## zirconium disilicide (space group Cmcm, no. 63), Si-on-Zr antisite
r2SCAN + dilute-defect thermodynamics with r2SCAN vibrations results
remark: not checked against measurements
base-10 logarithm of the equilibrium number of defects per lattice site at 400 °C in the stoichiometric compound: -12.6
log10 of the equilibrium defect concentration per lattice site at 400 °C with 0.2 at.% excess Si: -4.0
log10 of the equilibrium defect concentration per lattice site at 400 °C with 0.2 at.% excess Zr: -29.8

## MoAl5 (space group R-3c, no. 167), Al-on-Mo antisite
RPBE + dilute-defect thermodynamics with r2SCAN vibrations results
remark: not checked against measurements
base-10 logarithm of the equilibrium number of defects per lattice site at 400 °C in the stoichiometric compound: -6.2
log10 of the equilibrium defect concentration per lattice site at 400 °C with 0.2 at.% excess Al: -2.7
log10 of the equilibrium defect concentration per lattice site at 400 °C with 0.2 at.% excess Mo: -18.0

## AlPt (space group P2_13, no. 198), Pt vacancy
RPBE + dilute-defect thermodynamics with r2SCAN vibrations results
remark: the same calculation in r2SCAN missed its lab check on diffusion in compounds
base-10 logarithm of the equilibrium number of defects per lattice site at 400 °C in the stoichiometric compound: -9.9
log10 of the equilibrium defect concentration per lattice site at 400 °C with 0.2 at.% excess Al: -4.2
log10 of the equilibrium defect concentration per lattice site at 400 °C with 0.2 at.% excess Pt: -13.6

## Ni2Al3 (space group P-3m1), Ni on Al's site, site of multiplicity 2 and symmetry 3m.
RPBE + dilute-defect thermodynamics with r2SCAN vibrations results
remark: not checked against measurements
base-10 logarithm of the equilibrium number of defects per lattice site at 400 °C in the stoichiometric compound: -15.9
log10 of the equilibrium defect concentration per lattice site at 400 °C with 0.2 at.% excess Al: -17.4
log10 of the equilibrium defect concentration per lattice site at 400 °C with 0.2 at.% excess Ni: -13.5